Computed values

Task: estimate the LDA on r²SCAN+rVV10 geometries result for a ferroelectric Pca2_1 ZrO2(111) film sandwiched between Ru(0001) electrodes under short-circuit conditions (6 cation planes thick, hcp Ru strained to fit the film, abrupt single-domain model, polarization counted from cubic fluorite, with 1 O removed for each outermost cation at its top interface, polarized toward the top interface) (remark: not checked against measurements; includes any change in the interface's reconstruction).
Answer: energy change from the stoichiometric interface (relative to O2 at 0 K, uncorrected) 4.47 eV per O removed

Q: What does LDA on r²SCAN+rVV10 geometries give for a shorted metal-ferroelectric-metal structure of Pca2_1 ZrO2(001) with Ti-terminated TiN(111) as top and bottom electrodes (8 cation planes thick, rock-salt TiN strained to fit the film, abrupt single-domain model, polarization counted from cubic fluorite, with 1 O removed for each outermost cation at its top interface, polarized toward the top interface) (remark: not checked against measurements; the film became distorted at an interface; includes any change in the interface's reconstruction)?
A: The energy change from the stoichiometric interface (relative to O2 at 0 K, uncorrected) is 5.77 eV per O removed.